formula; system; functional; r(Sc–Cl) of the scissile bond [Å]; Sc-Cl MBO (bond broken on reaction); r(H–O) of the scissile bond [Å]; H-O MBO (bond broken on reaction); Sc-O bond distance (bond that forms during the reaction) [Å]; Sc-O Mayer bond order (bond formed by the reaction)
pre-reaction complex of the gas-phase protolysis Sc(OH)₂Cl + H₂O → Sc(OH)₃ + HCl; S = 0; ωB97X-D3(BJ); 2.37; 0.86; 0.97; 0.94; 2.24; 0.34